Simulation summary

crystal; case; theory; remark; desorption energy of the etch product [eV]
ZnF2(110); reaction Zn(NH3)* + 2 F* → Zn vacancy + ZnF2(NH3)(g) at a top Zn atom (originally bonded to 5 F), surface area of 1.65 nm² per cell; r²SCAN+rVV10; not checked against measurements; 4.69
AgCl(100); reaction Ag(NH3)* + Cl* → Ag vacancy + AgCl(NH3)(g) at a top Ag atom (originally bonded to 4 Cl), 1.81 nm² cell; HSE06-D3(BJ)//r²SCAN+rVV10; "not checked against measurements; the whole slab distorted, so it may not be the real surface"; 2.20
chlorinated m-HfO2(-111) with 9.2 Cl/nm²; reaction Hf(HCOO)* + 3 Cl* → Hf vacancy + HfCl3(HCOO)(g) at a top Hf atom (originally bonded to 4 O and 3 Cl), surface area of 1.31 nm² per cell; RPBE//r²SCAN+rVV10; "not checked against measurements; a state may be metastable; includes the strain of a crowded layer; may include a rearrangement of the surface"; -0.07
amorphous AlF3; reaction AlI2* + F* → Al vacancy + AlFI2(g) at a top Al atom (originally bonded to 5 F), 1.39 nm² cell; HSE06-D3(BJ)//r²SCAN+rVV10; "not checked against measurements; one site of one small amorphous model"; 3.62
amorphous AlOF; reaction Al(NH3)* + 3 F* → Al vacancy + AlF3(NH3)(g) at a top Al atom (originally bonded to 4 F and 2 O), with surface reconstruction, 1.39 nm² surface cell; r²SCAN+rVV10; "not checked against measurements; a state may be metastable; one site of one small amorphous model"; 5.01
fluorinated α-Al2O3(0001), with 10.2 F per nm²; reaction AlBr2* + F* → Al vacancy + AlFBr2(g) at a top Al atom (originally bonded to 3 F and 3 O), in a rebuilt form of the surface, 1.37 nm² cell; ωB97M-V//r²SCAN+rVV10; "not checked against measurements; the starting site has a lower form; the surface has many rebuilt forms, and lower ones may exist"; 4.48
NiCl2(10-14); reaction Ni(PF3)2* + 2 Cl* → Ni vacancy + NiCl2(PF3)2(g) at a top Ni atom (originally bonded to 5 Cl), 1.44 nm² cell; ωB97M-V//r²SCAN+rVV10; "not checked against measurements; another spin state is close in energy"; 2.21
sixfold-coordinated site on ScF3(100); reaction ScCl* + 2 F* → Sc vacancy + ScF2Cl(g) at a top Sc atom (originally bonded to 6 F), surface area of 1.62 nm² per cell; r²SCAN+rVV10; "not checked against measurements; includes a rearrangement of the surface; the vacancy's form may be peculiar to r2SCAN+rVV10"; 4.63